According to LAK on r2SCAN geometries, an O atom (bonded to 1 In and 2 Ga; 3.38 Å from the defect) at interstitial H (charge -1; as a hydroxyl; nearest metals Ga at 2.3 Å, In at 2.7 Å, In at 2.8 Å, In at 3.1 Å and Ga at 3.2 Å) in amorphous In-Ga-Zn oxide (In:Ga:Zn = 2:3:1) (remark: such values missed their lab check; a learned potential made the glass; it may ionize in a larger cell; metals trap two of the electrons, and in HSE06 such forms are almost never as stable as charge +1) has a ¹⁷O QCC (C_Q) of 3.76 MHz. At the r2SCAN+rVV10//rev-vdW-DF2 level, dissociation of adsorbed SiF4 into SiF3* and F* on the Ru/Si-terminated (110) surface of CsCl-type RuSi at a Cl precoverage of 3.1 nm⁻² (0.97 nm² cell) (remark: the same calculation in rev-vdW-DF2 missed its lab check on clean surfaces' barriers; DFT didn't follow the whole path) shows an activation barrier relative to the adsorbed reactant of 0.82 eV, a reverse activation energy relative to the separately adsorbed products of 1.18 eV and an Ea,app (from the gas-phase reactant) of 0.49 eV. According to r2SCAN + transition-state theory, a-In-Ga-Zn-O (In:Ga:Zn = 1:1:2) containing an H_i defect (mean over sites) (remark: a learned potential made the glass; not checked against measurements; leaves out hops that are too fast for the theory, which lowers the mean) has a log10(rate/s⁻¹) at T = 400 °C, Grotthuss-type proton hop from O to O with the lowest barrier, charge +1 of 8.3. According to PBEsol ΔSCF on r2SCAN+rVV10 geometries, a C atom (bonded to O and Ni, and to Si of the surface) of intact adsorbed Ni(CO)4 on clean NiSi(010) surface (indexed in Pnma with b as the shortest axis) (coverage 0.89 per nm²) (remark: not checked against measurements; the thin slab distorts; the surface is metastable, as it has a lower form; partly dissociated, with a bond stretched by over 18%; at best metastable, as a reacted form is lower) has a C 1s BE shift (adsorbate-free surface WF added, ref. C bound to O and Ni in Ni(CO)4 gas) of -3.59 eV. At the optB86b-vdW on r2SCAN geometries level, vacancy-assisted osmium migration in orthorhombic Mo2C (dimolybdenum carbide) in Pbcn, orthorhombic (on Mo's site, paired with a vacancy of Mo, axes a < c < b) (remark: the same calculation in r2SCAN missed its lab check) shows a Q at fixed vacancy concentration of 2.41 eV. At the PBEsol ΔSCF on HSE06 geometries level, an O atom (bonded to 3 Hf at 1.96 to 2.07 Å; 1.5 Å from the defect's centre; 2.2 Å into the amorphous HfO2 from the SiO2/HfO2 interface nearest the channel's upper face) at an O vacancy (charge +2; 1.6 Å into the amorphous HfO2 from the SiO2/HfO2 interface nearest the channel's upper face) in a stack of HfO2/SiO2 gate stack on Si(001) (remark: atoms' shifts narrowly missed their lab check; one small model of the interface; includes a wider rearrangement of the stack; atoms move off their sites; the defect has rebonded away from its first site; a final state kept from drawing electrons into an empty level; includes this model's interface dipole; not converged with the cell's size) shows an O 1s core-level shift (CLS) referenced to the mean binding energy within the a-SiO2 on the channel's upper side in the absence of the defect of -0.90 eV and an initial-state (ground-state) contribution to the O 1s CLS vs. the mean line in defect-free amorphous SiO2 on the upper face of the channel of 0.18 eV. At the r2SCAN+rVV10 level, the band of the in-plane vibration of H bonded to three Rh (the lower in wavenumber of 2 such; one mode per cell) at the reacting site before the step SiH3* → SiH2* + H* (earlier: SiH4 dissociates at its bond to H) on clean (111) surface of rhodium (1.0 nm² cell) (remark: such values missed their lab check in r2SCAN+rVV10; two H had left the Si atom beforehand, which the equation doesn't show) shows an ω_harm of 656 cm^-1 and a harmonic frequency with H replaced by D of 464 cm^-1. At the RPBE on r2SCAN geometries level, an iron-for-nitrogen substitution (Fe_N) in cubic HfN (hafnium nitride) in Fm-3m, cubic (remark: not checked against measurements) shows a Fe impurity formation energy, referenced to bulk Fe and N2 of 5.32 eV. According to rev-vdW-DF2, an ordered monolayer of the phosphonic acid C10H6F17O3P (R-PO(OH)2 → RPO3H* + H*, R = 1H,1H,2H,2H-perfluorodecyl, H* on a surface anion) on bare TiO2(110) in the rutile structure (2.61 molecules per nm², 1 per cell) (remark: sensitive to the slab's thickness) has a number of gauche dihedrals in the tail chains of 0 per cell, an average number of molecule–surface bonds of 2 per molecule and a mean O_ads–Ti_surf bond length of 2.04 Å. At the HSE06-D3(BJ)//r2SCAN+rVV10 level, the reaction Al(acnac)2* + F* → Al vacancy + AlF(acnac)2(g) (acnac = 4-iminopent-2-en-2-olate) at a top Al atom (originally bonded to 3 F and 3 O) on fluorinated alpha-Al2O3(0001), 10.2 F/nm² (in a rebuilt form of the surface, 1.37 nm² cell) (remark: not checked against measurements; the surface has many rebuilt forms, and lower ones may exist) shows an etch product desorption energy of 6.25 eV. According to HSE06-D3(BJ)//r2SCAN+rVV10, the etch step *Ga + *OH + HF(g) + NH3(g) → *Ga-F + H2O(g) + NH3(g) (HF turning OH into H2O, with NH3 as the proton's relay) on slab of GaN(0001) passivated with OH on ¾ of its uppermost Ga atoms and H2O on the remaining ¼ (1.05 nm² cell) (remark: not checked against measurements; the polar slab has an unscreened field; the surface is metastable, as it has a lower form) has a pre-reaction coadsorption energy of both molecules, negative when bound of -1.17 eV, an overall reaction energy, separated reactants to separated products of -0.25 eV, a most favorable ΔEr among the sites examined, with reactants and products both at infinite separation of -0.32 eV, a ΔE from separated reactants to adsorbed products, prior to desorption of -1.13 eV and a desorption energy (E_des) of both product molecules of 0.88 eV. According to HSE06 on r2SCAN geometries, an In atom (bonded to 6 O; 3.86 Å from the defect) at interstitial H (charge -1; as a hydroxyl; nearest metals In at 2.5 Å, In at 2.5 Å, Zn at 2.9 Å, In at 2.9 Å and Zn at 3.0 Å) in amorphous mixed oxide of indium, gallium and zinc in the atomic proportions 2:1:3 (remark: such values missed their lab check, which had only other elements; a learned potential made the glass; metals trap two of the electrons, and in HSE06 such forms are almost never as stable as charge +1; includes a lasting rearrangement of the glass) has a ¹¹⁵In nuclear quadrupole coupling constant (C_Q) of 152 MHz.